Calculated properties

With LDA, we obtain for Br7ClTaY [P1] (biaxially strained by -1.2% in the (100) plane) an E_strain of -1.028 meV/atom and a mean in-plane stress σ_∥ (positive = tensile) of 0.213 GPa.

Calculations on Ge2MoSi2W [P4mm] (+0.5% [110] uniaxial strain) with PET-OMat-S (machine-learned potential) yield an E_strain of 0.409 meV/atom and an applied uniaxial stress (σ > 0 for tension) of 1.816 GPa.

Calculations on a free-standing 2D crystal of BiSbSe3 (uniaxial Δa/a_0 = +2% at fixed transverse dimensions, with a the shortest lattice vector) with LDA yield an E_strain of 2.595 meV/atom and a uniaxial stress (tension positive) of 1.409 N/m.

With CHGNet 0.3.0 (machine-learned potential), we obtain for Cd4HgSe5 [I-4m2] (biaxially strained by +2% in the (100) plane) an E_strain of 2.621 meV/atom and a mean in-plane stress σ_∥ (positive = tensile) of 0.665 GPa.

With EAM (force field), we obtain for CoCu2Ni [P4mm] (biaxially strained by -1.2% in the (001) plane) an E_strain of 1.848 meV/atom and a mean in-plane stress σ_∥ (positive = tensile) of -2.207 GPa.

With LDA, we obtain for AlGa2N4Y [Pm] (biaxially strained by -0.8% in the (001) plane) an E_strain of 1.400 meV/atom and a mean in-plane stress σ_∥ (positive = tensile) of -2.178 GPa.

Calculations on rhombohedral BiFeO3 (+3% [0001] uniaxial strain, lateral dimensions fixed) with PBEsol (remark: not the ground state; doubtful) yield an E_strain of 3.478 meV/atom and an applied uniaxial stress (σ > 0 for tension) of 3.752 GPa.

With PET-OMAD-S (machine-learned potential), we obtain for Al2AsP [Pmn2_1] (ε_biax = +1.6% in the (001) plane, all other strains zero) an E_strain of 6.112 meV/atom and a mean in-plane stress σ_∥ (positive = tensile) of 2.746 GPa.